{"compound": "Pr-Pd-Bi compound PrPd2Bi", "space_group": "No. 225", "method": "DFT (r2SCAN)", "volume [Å³ per atom]": 22}
{"compound": "YBC", "space_group": "No. 63", "method": "DFT (PBEsol)", "volume [Å³ per atom]": 13}
{"compound": "MoO2F2", "space_group": "No. 63", "method": "r2SCAN+rVV10", "volume [Å³ per atom]": 13}
{"compound": "Na2LiAlCl6 (sodium lithium aluminum chloride)", "space_group": "No. 14", "method": "DFT (r2SCAN)", "volume [Å³ per atom]": 21}
{"compound": "WO2I2", "space_group": "No. 44", "method": "r2SCAN+rVV10", "volume [Å³ per atom]": 25}
{"compound": "Th-Cd compound Th2Cd17", "space_group": "No. 166", "method": "DFT (r2SCAN)", "volume [Å³ per atom]": 22}
{"compound": "La-Th compound LaTh2", "space_group": "No. 129", "method": "DFT (r2SCAN)", "volume [Å³ per atom]": 34}
{"compound": "Si2Cl3F", "space_group": "Cm", "method": "r2SCAN+rVV10", "volume [Å³ per atom]": 25}